zinc blende GaAs, pair made of an interstitial H atom and a C atom occupying an As lattice site, defect charge of 0
functional: r2SCAN
mean Bader charge on 3 Ga atoms at 2.2 Å from the defect centre: 0.83 e
Bader charge on a single Ga atom at 2.7 Å from the defect centre: 0.64 e
mean Bader charge on 7 As atoms at 3.9 Å from the defect centre: -0.67 e
mean Bader charge on 3 As atoms at 4.2 Å from the defect centre: -0.68 e

ZnGaInO4 (P2/m), pair made of an interstitial F atom and an Al atom occupying a Zn lattice site, Ga/Zn row ordering, q = 0
functional: r2SCAN
Bader charge on a single Ga atom at 3.8 Å from the defect centre: 1.92 e
Bader charge on a single O atom at 4.2 Å from the defect centre: -1.32 e
Bader charge on a single O atom at 5.4 Å from the defect centre: -1.31 e